{"formula": "methylated a-SiO2 slab modeling SiOCH, bearing 2.8 Si-CH3 groups and 1.4 OH groups per nm²", "case": "reaction O-H* + Mo(NtBu)2(NMe2)2 → O-Mo(NtBu)(NHtBu)(NMe2)2* (Mo(NtBu)2(NMe2)2 = bis(tert-butylimido)bis(dimethylamido)molybdenum), in-plane cell area 1.45 nm²", "xc": "rev-vdW-DF2//r2SCAN+rVV10", "remark": "r2SCAN+rVV10 missed its lab check on barriers; one patch of a glass that a learned potential made; the slab may have a lower form", "activation barrier (from the adsorbed state) [eV]": 0.37, "transition-state energy (relative to the separated reactants) [eV]": -0.59}
{"formula": "Si(001)-(2×1):H surface with SB steps of the rebonded type, bare only at the reaction site", "case": "reaction SiHCl(g) → SiHCl* (addition to dangling bonds; the Si atom bridges the two sites) at the two atoms of the upper terrace's last dimer (bare Si and bare Si), in-plane supercell area 4.73 nm²", "xc": "r2SCAN+rVV10", "remark": "this method missed its lab check on barriers; no saddle was found", "activation barrier (from the start of the path) [eV]": 0.00}
{"formula": "a-Si3N4 slab terminated by NH2 (4.3 nm⁻²) and NH (4.3 nm⁻²)", "case": "reaction C3H8Cl2NSi* + H* → C3H9Cl2NSi at a full inhibitor layer of trichloro(propyl)silane (bound by Si(nPr)Cl3 + H* → SiC3H7Cl2* + HCl; 2.6 per nm²), in-plane cell area 1.16 nm²", "xc": "ωB97M-V//r2SCAN+rVV10", "remark": "r2SCAN+rVV10 missed its lab check on layers' densities and losses; its edge-sharing tetrahedra may be unusually reactive; one patch of a glass that a learned potential made; the slab has a lower form", "activation barrier [eV]": 2.85}
{"formula": "Si0.5Ge0.5(100), with OH on each dimer's Si and H on its Ge, on alternate sides of the row", "case": "reaction O-H* + MoO2Cl2 → O-MoO2Cl* + HCl (first ligand exchange), in-plane supercell area 1.22 nm²", "xc": "HSE06-D3(BJ)//r2SCAN+rVV10 with a ωB97M-V cluster correction", "remark": "r2SCAN+rVV10 missed its lab check on barriers; one random arrangement of the alloy", "activation barrier (from the adsorbed state) [eV]": 0.78, "transition-state energy (relative to the separated reactants) [eV]": -0.26, "reverse barrier (from the adsorbed products) [eV]": 0.80, "overall barrier (largest rise from any state to a later one, desorption included) [eV]": 0.78}